Simulation summary

Task: estimate the r²SCAN+rVV10 result for wz-GaN:Mg,Hf with 16.7% Mg and 16.7% Hf as percentages of all cation sites ((0001) film, +2% biaxial strain, Ga32Mg8Hf8N48 SQS cell, homogeneous polarization switching via the h-BN-like structure) (remark: not checked against measurements).
Answer: switching barrier 245.1 meV per formula unit, energy of the reversed state relative to the start, with the dopants left in place -0.7 meV per formula unit and spontaneous polarization (half the charge switched along c) 110.5 μC/cm²

Q: What does r2SCAN meta-GGA give for polar orthorhombic (Pca21) ZrO2 with Nd on 6.25% of the cation sites and compensating vacancies on 1.56% of the O sites ((111) film at -2% biaxial strain, one quasi-random Zr30Nd2O63 cell, uniform polarization reversal with the polar and spacer layers swapping roles) (remark: not checked against measurements)?
A: The switching barrier is 33.9 meV per formula unit, the energy of the reversed state relative to the start, with the dopants left in place is 26.9 meV per formula unit and the spontaneous polarization (half the charge switched along c) is 45.9 μC/cm².